Computed values

We ran DD-PBE0 on HSE06 geometries on a Cu-on-Si substitution (CuSi) in α-quartz silicon(IV) oxide in P3221 (charge -2, spin 1/2, about C2 symmetry, nucleus: Cu with 4 O at 1.87 to 1.93 Å, part of the defect and with the most spin) (remark: transition-metal guests' couplings missed their lab check; the orbital term is left out, and may be large) and found that its anisotropic part (A∥ − A_iso)/2 of the ⁶³Cu hyperfine interaction is -307 MHz.